Computed values

* CaPb2 in I41/amd, tetragonal: r2SCAN meta-GGA calculated band gap Eg 0.00 eV
* RaBaO2 in R-3m: r2SCAN meta-GGA shallow-acceptor binding energy (hydrogenic effective-mass model) 18.78 meV, hydrogenic acceptor radius 5.6 Å, Eb (hydrogenic donor) 2.90 meV, orbit radius of a donor electron in the hydrogenic model 37.6 Å, total (electronic + ionic) dielectric constant ε0 for screening of a point charge 67.4
* TiN electrode on 2.1-nm-thick HfO2 and 0.7-nm-thick SiO2 with 1 Al and 2 Zr atoms in the capping plane plus 3 oxygen-plane and 4 contact-plane vacancies: PBEsol rigid separation interface separation work (W_sep) 9.54 J/m^2
* YGaF6 in R-3: r2SCAN+rVV10 formation energy -3.68 eV/atom
* Si: silicon with 2 B added and 4 Si removed, in charge state −1, structure e073df: PBEsol total energy change from the initial state -0.11 eV
* CsCl-type YZn, face: (1 0 0): r2SCAN meta-GGA Wulff-shape surface energy Σγ_hkl A_hkl/ΣA_hkl 1.21 J/m^2, Wulff shape flatness 1, elongation ratio of the Wulff shape 1, Wulff shape sphericity Ψ 0.95, energy of formation of a 5 nm nanocrystal -0.169 eV/atom, relative area of the {100} form in the equilibrium morphology 5 %
* VW2B4 in Immm, orthorhombic: r2SCAN meta-GGA largest site-resolved magnetic moment 0.46 Bohr magnetons, saturation magnetisation μ_0M_s 0.00 T, abs((N_↑ − N_↓)/(N_↑ + N_↓)) at EF 0.0 %, energy gain of the FM state over the most stable alternative spin configuration -10 meV per magnetic atom
* ZrSnS3(0 0 1) slab in Pnma, orthorhombic: r2SCAN+rVV10 surface energy γ 0.22 J/m^2
* IrGa2(3 3 1) slab in Fm-3m, cubic: r2SCAN meta-GGA workfunction 4.55 eV
* InOCl (indium oxide chloride) in Pmmn, orthorhombic: G0W0@r2SCAN calculated Eg^G₀W₀ 4.55 eV
* B2PN in P3m1: r2SCAN meta-GGA modulus of rigidity (G) 194 GPa, tensile modulus 452 GPa
* TlBiSb2O8 in C2, monoclinic: r2SCAN+rVV10 volume per atom 13.3 Å³/atom
* YNbSi in I4/mmm: r2SCAN meta-GGA volume per atom 20.7 Å³/atom
* Li2HfBr6 in P-31m, trigonal: r2SCAN+rVV10 volume per atom 25.5 Å³/atom
* ThAu2 in P6/mmm, hexagonal: DFT (PBE) magnetic moment per atom 0.00 μB per atom
* CsPaO3 in Cmmm, orthorhombic: r2SCAN+rVV10 magnetic moment per atom 0.00 μB per atom
* NaThHf2Pd5 in P4/nmm, tetragonal: r2SCAN+rVV10 magnetic moment per atom 0.00 μB per atom
* SrTiO3 (strontium titanium trioxide) in R-3c, rhombohedral: r2SCAN+rVV10 crystallographic density Dx 5.15 g/cm3, energy above the convex hull of competing phases -53 meV/atom, atomization energy per atom 6.61 eV/atom; vs experimental value: SrTiO3 (Pm-3m): density 5.1 g/cm³ (synthetic, specific gravity)
* PtAu in Pm, monoclinic: DFT (PBE) crystallographic density Dx 19.48 g/cm3, atomization energy per atom 4.25 eV/atom, D(EF) 0.76 per eV per atom
* Nb2MoGaN in Cmcm: r2SCAN meta-GGA volume per atom 14.2 Å³/atom
* Pb6BeI14 in R3, rhombohedral: r2SCAN+rVV10 volume per atom 42.4 Å³/atom
* LaAgSi in P63/mmc: r2SCAN meta-GGA formation energy -0.62 eV/atom
* NbMoO4Cl3 in P1, triclinic: r2SCAN+D4 magnetic moment per atom 0.00 μB per atom
* orthorhombic Sr2ScGaO5: NEVPT2 Cr³⁺ ⁴T2 band energy 1.90 eV, Cr³⁺ ⁴T1(F) band energy 2.99 eV